compound	space group	case	measured	theory	result
Zn₂TiGeN₄	#82	-	-	r2SCAN+U, scaled to measurement	photoluminescence (PL) emission energy of divalent manganese from r2SCAN with a Hubbard U correction 2.15 eV
AgMg₃Pd(PO₄)₃	#15	-	-	r2SCAN+rVV10	shear modulus G 63 GPa; elastic modulus (E) 162 GPa
Bi₂Mg₄Al₈Te₁₃	#82	-	-	hybrid DFT (HSE06)	computed min. direct gap 2.47 eV; computed band gap with SOC 2.12 eV
CdGe₁₁Te₁₂	#156	-	-	r2SCAN+D4	net magnetization 0.00 μB per atom
(110)-oriented half-Heusler ZrPtSn surface	-	atoms: as cut, against: TiO2	-	r2SCAN+rVV10	ionization energy (IE) calculated with a semilocal XC functional 4.79 eV; electron affinity (semilocal DFT) 3.67 eV
orthorhombic GeS	Pnma	-	band gap 1.65 eV (orthorhombic, direct)	hybrid DFT (HSE06)	computed energy band gap 1.34 eV
GaAlN2	Cmmm	-	-	DFT (r2SCAN)	net magnetization 0.00 μB per atom
Tl₂CaTe₂	#164	-	-	r2SCAN+rVV10	mean atomic volume 35.2 A^3/atom
La₃B₃N	#160	-	-	DFT (r2SCAN)	net magnetization 0.14 μB per atom
Ag7Po6	Pmm2	-	-	DFT (r2SCAN)	ρ_calc 9.15 g/cm3; E_coh 2.55 eV atom⁻¹; electronic DOS g(E_F) 0.27 per eV per atom
Cs₂KLuH₆	#225	-	-	DFT (r2SCAN)	formation energy from the elements -0.41 eV atom⁻¹
Ca₁₂Ga₈Al₃Si₁₂AsN₃₆	#1	B_Si center	-	the study of a defect (r2SCAN, against HSE06's band edges)	impurity formation energy for a Fermi level at the center of the band gap 0.37 eV
Li₂ZnSiS₄	#7	-	-	G₀W₀@r2SCAN (with r2SCAN's spin-orbit coupling added)	smallest direct bandgap in single-shot GW (G₀W₀) with spin–orbit effects 5.52 eV; computed offset of the smallest direct gap above the band gap in G0W0 with SOC 0.00 eV
Ni₁₁Fe₂O₁₄	#2	-	-	hybrid DFT (HSE06)	computed min. direct gap 3.58 eV; ρ_calc 6.40 g/cm3; energy above the convex hull of competing phases 36 meV atom⁻¹
BaCd2WN4	I-42m	face: (0 0 1)	-	a learned potential, on slabs that it relaxed and DFT didn't	area-weighted surface energy of the Wulff shape (MLIP-relaxed slabs, no DFT relaxation) 1.14 J/m2; area fraction of the dominant facet family in the Wulff shape (MLIP-relaxed slabs, no DFT relaxation) 86 %; flatness of the Wulff polyhedron based on surface slabs relaxed only with a machine-learned force field 1.14; elongation of the equilibrium crystal shape from slabs relaxed with a machine-learned potential rather than DFT 1; Wulff shape sphericity (MLIP-relaxed slabs, no DFT relaxation) 0.89; area fraction of {001} facets in the Wulff shape (MLIP-relaxed slabs, no DFT relaxation) 7 %
TiNiSi	P-62m	-	-	DFT (r2SCAN)	bulk modulus K 186 GPa